DFT results

Q: What does RPBE at r2SCAN's lattice give for the hydrogen–carbon complex (H_i–C_Si) in c-Si (charge 0, C3v symmetry)?
A: The bond length r(C–H) at the defect centre (64-site cell, one-point Brillouin-zone sampling) is 1.128 Å.

Q: What does r2SCAN+rVV10 give for a C atom (bonded to H, N and C, and to 2 Mo of the surface) of intact adsorbed pyridine on bare (110)-oriented molybdenum surface (coverage 0.89 per nm²)?
A: The carbon–hydrogen bond length is 1.11 Å, the carbon–nitrogen bond length is 1.41 Å, the C-C bond distance is 1.45 Å, the minimum C–Mo bond distance to the substrate is 2.45 Å, the max. C-Mo bond length (adsorbate-substrate) is 2.54 Å and the z coordinate relative to the highest non-hydrogen atom of the slab without adsorbate is 1.9 Å.

Q: What does r2SCAN+rVV10 give for a C atom (in C7H6O; bonded to H, O and C, and to C of the surface) of reacted benzaldehyde (turned into C8H9O (with CH3 from the slab, on Si)) on α-cristobalite SiO2(101) with 2.4 OSiMe3 and 2.4 OH per nm² (coverage 0.61 per nm²) (remark: one of several forms of this termination; other products may be lower)?
A: The carbon–hydrogen bond length is 1.10 Å, the carbon–oxygen bond length is 1.42 Å, the C-C bond distance is 1.51 Å, the C–C(surface) bond distance is 1.53 Å and the z coordinate relative to the highest non-hydrogen atom of the slab without adsorbate is -0.2 Å.

Q: What does DFT (r2SCAN) give for the hydrogen–carbon complex (H_i–C_i) in 4H-CSi in #186 (4H polytype, charge -1, C1 symmetry) (remark: further local modes may be missing)?
A: The length of the defect's C-H bond is 1.087 Å and the net integrated spin magnetization is 0 Bohr magnetons.